{"compound": "a-SiBCN (8 at.% H, Si28B24N54C8H10 supercell)", "system": "reaction B-N + HF → B-F + H-N of one molecule with one B-N bond, at one 1.44 Å bond picked for a low transition state, with the attacked B bonded to 3 N, and the leaving N to 1 H, 1 B and 1 Si at angles of 116° and 118° to the bond, in the product", "method": "r2SCAN+rVV10", "remark": "the glass is a bond-switching model; the attacked bond doesn't fully break", "QTAIM charge of the attacked B center [e]": 2.34, "Bader charge on the leaving N atom [e]": -1.66, "net atomic charge of the molecule's F from Bader analysis [e]": -0.87, "QTAIM charge of the transferred H atom [e]": 0.47}
{"compound": "borosilicate glass with four B to 15 Si (modelled as Si30B8O72)", "system": "reaction B-O + H2O → B-OH + H-O of one molecule with one B-O bond, at one 1.36 Å bond picked as typical, with the attacked B bonded to 3 O, and the leaving O to 1 B and 1 Si at an angle of 125° to the bond, in the product", "method": "r2SCAN+rVV10", "remark": "the glass is a bond-switching model", "QTAIM charge of the attacked B center [e]": 2.42, "Bader charge on the leaving O atom [e]": -1.45, "net atomic charge of the molecule's O from Bader analysis [e]": -1.42, "QTAIM charge of the transferred H atom [e]": 0.65}
{"compound": "borophosphosilicate glass with three B and two P to 14 Si (modelled as Si28B6P4O75)", "system": "reaction B-O + H2 → B-H + H-O of one molecule with one B-O bond, at one 1.35 Å bond picked as typical, with the attacked B bonded to 3 O, and the leaving O to 1 B and 1 Si at an angle of 142° to the bond, at the transition state", "method": "r2SCAN+rVV10", "remark": "the glass is a bond-switching model", "QTAIM charge of the attacked B center [e]": 2.37, "Bader charge on the leaving O atom [e]": -1.51, "Bader charge of the molecule-derived attacking H [e]": -0.52, "QTAIM charge of the transferred H atom [e]": 0.48}